Simulation summary

Within r2SCAN meta-GGA, Rb$_2$Bi$_2$Se$_3$O$_9$F$_2$ (Cm) is found to have an elastic stiffness constant C$_{44}$ of 29.8 GPa, an elastic stiffness constant C$_{55}$ of 17.7 GPa, an elastic stiffness constant C$_{66}$ of 8.8 GPa, an elastic stiffness constant C$_{15}$ of -2.7 GPa, an elastic stiffness constant C$_{25}$ of 1.1 GPa and an elastic stiffness constant C$_{35}$ of 10.4 GPa.